Q: What does r²SCAN+rVV10 give for an antiparallel bilayer of WGe2N4 in AbBcBbA BaAcAaB stacking (stacking listed bottom to top, anions in uppercase) (remark: not checked against measurements)?
A: The E<sub>VBM</sub> − E<sub>vac</sub> (top-side vacuum, k at 0.03 of Γ→K) is -5.254 eV, the fraction of the VBM probability density in layer 1 from the bottom is 50 %, the fraction of the VBM probability density in layer 2 from the bottom is 50 %, the conduction band minimum at K relative to the top vacuum level is -3.947 eV, the layer 1 contribution to the CBM (layers counted from the bottom) is 50 % and the layer 2 contribution to the CBM (layers counted from the bottom) is 50 %.